First-principles data

Compound, System, Functional, Remark, Result
reactant complex of the gas-phase abstraction Pt(CH3)2(cod) + OH → Pt(cyclo[CH2CH2CHCHCH2CHCHCH])(CH3)2 + H2O, "doublet; cod: 1,5-cyclooctadiene", PW6B95-D3(BJ)//ωB97X-D3(BJ), not checked against measurements, relative enthalpy at 298 K (vs. separated reactants) -80.9 kJ/mol
O in place of N at the 180° domain wall on (21-30) in wurtzite AlN, "an IDB* with a kink every 2½ cells, whose step moves those kinks, at +2% biaxial strain across the polar axis, charge +1, one defect per 82 Å² of wall", PBEsol on r2SCAN+rVV10 geometries, "not checked against measurements; uncorrected for its images' field, which can attract the wall", "defect binding energy at the domain wall, where positive values favour binding 0.117 eV; abs(ΔE) between the two domains 0.000 eV"
interstitial N solute at the θ-CuAl₂ symmetric tilt grain boundary with boundary plane (101) and tilt axis [010], GB solute coverage = 1.08 atoms nm⁻², PBEsol, not checked against measurements; a lower structure of the clean boundary exists, segregation energy from the same sort of site in bulk CuAl₂ (negative if bound) at the most stable site -0.53 eV
pair of neutral Sn and Au atoms in vacuum, "lowest electronic state found, relative to the separated-atom limit", scalar-relativistic PBE0, not checked against measurements, V(r = 0.4 Å) 8575.2 eV; V(r = 0.45 Å) 5977.8 eV; V(r = 0.5 Å) 4313.6 eV; V(r = 0.6 Å) 2408.6 eV; V(r = 0.7 Å) 1390.7 eV; V(r = 0.8 Å) 825.5 eV